Simulation summary

Q: What does HISS give for an aluminum–silicon defect pair (Al_Si–Si_N) in β-Si₃N₄ (3-coordinate N site, mean N–Si bond length 1.73 Å, spin-only moments 0 μB (charge +2) and 1 μB (charge +1)) (remark: it has rearranged away from the named sites; one charge is never the lowest (negative U); such values missed their lab check)?
A: The ΔE_rel at q = +2, initial geometry q = +1 is 1.85 eV, the HR factor, q = +2, starting at the q = +1 geometry is 43, the accepting-mode phonon energy ħΩ for charge state +2, along the +2/+1 configuration coordinate is 40 meV, the ΔE_rel at q = +1, initial geometry q = +2 is 1.80 eV, the HR factor, q = +1, starting at the q = +2 geometry is 54 and the accepting-mode phonon energy ħΩ for charge state +1, along the +2/+1 configuration coordinate is 30 meV.

Task: estimate the HISS result for substitutional technetium on the silicon site in quartz (SiO₂) (P3₂21) (spin magnetic moments of 4 and 3 μB in charge states -1 and -2, respectively) (remark: such values missed their lab check).
Answer: ΔE_rel at q = -1, initial geometry q = -2 1.07 eV, HR factor, q = -1, starting at the q = -2 geometry 34, accepting-mode phonon energy ħΩ for charge state -1, along the -1/-2 configuration coordinate 23 meV, ΔE_rel at q = -2, initial geometry q = -1 1.11 eV, HR factor, q = -2, starting at the q = -1 geometry 33 and accepting-mode phonon energy ħΩ for charge state -2, along the -1/-2 configuration coordinate 26 meV

Task: estimate the DD-r2SCAN result for substitutional rhodium on the silicon site in zinc-blende SiC (spin magnetic moments of 1 and 2 μB in charge states 0 and -1, respectively) (remark: such values missed their lab check).
Answer: ΔE_rel at q = 0, initial geometry q = -1 0.29 eV, HR factor, q = 0, starting at the q = -1 geometry 4.1, accepting-mode phonon energy ħΩ for charge state 0, along the 0/-1 configuration coordinate 60 meV, ΔE_rel at q = -1, initial geometry q = 0 0.29 eV, HR factor, q = -1, starting at the q = 0 geometry 4.0 and accepting-mode phonon energy ħΩ for charge state -1, along the 0/-1 configuration coordinate 61 meV

Task: estimate the HISS result for interstitial Al in α-Al2O3 (R-3c) (net spin 0 μB at charge +1 and 1 μB at charge 0, in a metastable form at charge +1) (remark: a lower electronic state was found; from an extrapolated curve; such values missed their lab check).
Answer: ΔE_rel at q = 0, initial geometry q = +1 2.66 eV and HR factor, q = 0, starting at the q = +1 geometry 46

Task: estimate the hybrid DFT (HSE06) result for an arsenic–fluorine defect pair (As_Si–Fᵢ) in Si (spin magnetic moments of 0 and 1 μB in charge states +2 and +1, respectively) (remark: one charge is never the lowest (negative U); the pair isn't bound at some charges; such values missed their lab check).
Answer: ΔE_rel at q = +2, initial geometry q = +1 0.25 eV, HR factor, q = +2, starting at the q = +1 geometry 8.8, accepting-mode phonon energy ħΩ for charge state +2, along the +2/+1 configuration coordinate 28 meV, ΔE_rel at q = +1, initial geometry q = +2 0.11 eV, HR factor, q = +1, starting at the q = +2 geometry 6.5 and accepting-mode phonon energy ħΩ for charge state +1, along the +2/+1 configuration coordinate 18 meV

Q: What does DD-r2SCAN give for substitutional silver on the hafnium site in HfZrO₄ (Pc) (spin magnetic moments of 1 and 0 μB in charge states -2 and -3, respectively) (remark: such values missed their lab check)?
A: The ΔE_rel at q = -2, initial geometry q = -3 is 1.07 eV, the HR factor, q = -2, starting at the q = -3 geometry is 22, the accepting-mode phonon energy ħΩ for charge state -2, along the -2/-3 configuration coordinate is 42 meV, the ΔE_rel at q = -3, initial geometry q = -2 is 1.13 eV, the HR factor, q = -3, starting at the q = -2 geometry is 25 and the accepting-mode phonon energy ħΩ for charge state -3, along the -2/-3 configuration coordinate is 40 meV.